Simulation summary

At the r2SCAN+rVV10 level, Cd2GeI6 (#166) shows an E_f of -0.6 eV/atom. According to r²SCAN, Ag2BGaSe4 (#82) has a r2SCAN-calculated ε_inf of 7.95. According to r2SCAN+U with the gap of HSE06, with independent particles, Gd2O5Ti (#62) has an optical constant k of the film at 248 nm of 0.00 and a Re(ñ) of the film at 248 nm of 2.43. According to r²SCAN, Cu4HgSc (#216) has a mean atomic volume of 14 Å³ per atom.